Computed values

CsAgMoS<sub>4</sub> in No. 82 by r²SCAN+rVV10 -> formation energy -0.79 eV/atom
CaTaWC in No. 12 by DFT-r2SCAN -> formation energy -0.28 eV/atom
CuAu<sub>2</sub>GeP<sub>2</sub> in No. 65 by r²SCAN+rVV10 -> formation energy 0.03 eV/atom
Cu<sub>3</sub>ZrO<sub>5</sub> in No. 2 by DFT-r2SCAN -> formation energy -1.71 eV/atom
Be2InSi2N5 in P21 by DFT-r2SCAN -> formation energy -1.06 eV/atom
Co2Ni6Cu2H5 in P-3m1 by DFT-PBEsol -> formation energy -0.06 eV/atom
SrSb<sub>2</sub>Te<sub>4</sub> in No. 12 by DFT-r2SCAN -> formation energy -0.62 eV/atom
Ir<sub>4</sub>Si<sub>3</sub> in No. 139 by DFT-r2SCAN -> formation energy -0.35 eV/atom